Computed values

In3Al2As2Sb3 in Imm2, (100) surface, 8.9 Å film
functional: DFT-PBE
nearest-neighbor distance averaged over all atoms: 2.657 Å
height difference between the highest and lowest nuclei in the film: 7.973 Å
smallest interatomic separation: 2.453 Å

LuPtSn in #189
functional: PET-OMAD-S (machine-learned potential)
atomic volume: 20.4 Å^3/atom

SnGeSe2 in Pmc21, sheet, 1 layer
functional: PBE0@PBE
remark: doubtful
electron affinity χ: 2.82 eV

LaPd2Sb2 in #129, neutral antimony vacancy (V_Sb) (4-fold site), supercell of 30 atoms
functional: DFT (r2SCAN)
DOS within ~0.4 eV of EF: 0.414 states/eV per atom

NaFeAs in P4/nmm
functional: rev-vdW-DF2
DOS within ~0.4 eV of EF: 0.594 states/eV per atom

PbSn4 in I-4m2, (100) surface, 7.0 Å film
functional: DFT-PBE
remark: doubtful: it includes the strain energy of another functional's geometry
surface energy: 0.36 J m-2

Hf4S3Te5, sheet
functional: DFT-PBE
nearest-neighbor distance averaged over all atoms: 2.676 Å
vertical distance between the top and bottom atoms: 3.959 Å
a-axis lattice constant: 3.827 Å
unit cell dimension b: 13.29 Å
mean bond length at the Te site for 3-fold coordination: 2.901 Å

ZnSnO3 in C2/m, (100) surface, 12.6 Å film
functional: DFT-PBE
IP: 6.15 eV

Ga3NAs2(100) slab in #119, 7.6 Å thick film
functional: RPBE
work function φ: 4.43 eV

antifluorite K2Se(111) slab in #225, 12.9 Å thick film
functional: DFT (LDA)
surface energy: 0.22 J m-2

AgAu3In4N4I4 in C2
functional: PBE+D3(BJ)
mixing energy relative to AgInNI and AuInNI in the I212121 structure: -3.338 meV per atom

PbScAlSnO6 in #146
functional: mBJ
remark: doubtful
electron effective mass: 1.58 m_0

Li3Cu2O4 in #12
functional: DFT-PBE
DOS within ~0.4 eV of EF: 0.282 states/eV per atom
maximum site-projected spin moment: 0.277 μB

wurtzite ZnS in P63mc, Br substituting for S, under -0.5% of biaxial strain in the (0001) plane, 5.56% Br
functional: DFT-PBE
a-axis lattice constant: 3.827 Å
length of lattice vector c: 6.412 Å
mean distance between the dopant and its 4 nearest neighbours: 2.659 Å
change in cell volume per atom: 1.367 %

wurtzite AlSb(11-20) slab, 6.5 Å thick film
functional: HSE06@PBE
electron affinity χ: 4.22 eV
expt.: AlSb (cubic, F-43m): electron affinity 3.6 eV

AuZr2 in I4/mmm, (001) surface, 5.7 Å film
functional: DFT (LDA)
nearest-neighbor distance averaged over all atoms: 2.883 Å
height difference between the highest and lowest nuclei in the film: 3.491 Å
smallest interatomic separation: 2.883 Å